According to r2SCAN on r2SCAN+rVV10 geometries, intact adsorbed acetone on bare (-111) surface of monoclinic HfO2 (adsorbed at an areal density of 0.76/nm²) (remark: a bond of the surface opens) has a vacuum level (VL) shift due to the adsorbate, referenced to the adsorbate-free surface of -0.21 eV.

At the r2SCAN on r2SCAN+rVV10 geometries level, intact adsorbed SiMe3(OMe) on hydroxylated α-Al2O3(0001), with 15.3 bridging OH per nm² (coverage 0.73 per nm²) shows a vacuum level (VL) shift due to the adsorbate, referenced to the adsorbate-free surface of -0.21 eV.

At the r2SCAN on r2SCAN+rVV10 geometries level, the adsorbed product of the step O-Hf(NEtMe)3* + HCOOH → O-Hf(NEtMe)2(O2CH)* + HNEtMe (earlier: Hf(NEtMe)4 binds at O-H and loses NEtMe as HNEtMe) on α-cristobalite SiO2(101) with 4.9 single silanols per nm² (coverage 0.61 per nm²) (remark: the product may have lower forms) shows a vacuum level (VL) shift due to the adsorbate, referenced to the adsorbate-free surface of -0.60 eV.